NbCr3Al2C2 (space group P3m1), -3% biaxial strain in the (0001) plane, other dimensions held by HSE06 -> theoretical band gap 0.00 eV
InAlO3 (space group R3c, no. 161), at the lattice parameters of BiAlO3 by PBEsol -> theoretical band gap 1.89 eV
Ca5Au4Pb (space group P4/mmm, no. 123) by PBEsol -> theoretical band gap 0.00 eV
InPS2 (space group R-3m, no. 166) by HSE06 -> theoretical band gap 0.00 eV
TaMoWReSe8 (space group Pmm2) by HSE06+D3(BJ) -> theoretical band gap 0.00 eV
Ga4Al4P5As3 (space group Pmm2, no. 25), at 4 GPa by BLYP -> theoretical band gap 1.53 eV
SrZnSn2 (space group Cmcm), on the lattice of SrAuSn2 by MS-PBEl -> theoretical band gap 0.00 eV
WSnS2Se2 (space group R3m, no. 160), at 3 GPa by rSCAN -> theoretical band gap 0.00 eV
AgTiSnS4 (space group Imma, no. 74) by PBEsol -> theoretical band gap 0.00 eV
ZrTiIr4Cu2 (space group P4/mmm, no. 123), at 8 GPa by vdW-DF2 -> theoretical band gap 0.00 eV
InAu2Sb (space group P4/mmm), +0.5% uniaxial strain along [100] by HSE06 -> theoretical band gap 0.00 eV
B7NP6 (space group I-4m2, no. 119), biaxially strained by +3% in the (001) plane by r2SCAN -> theoretical band gap 0.72 eV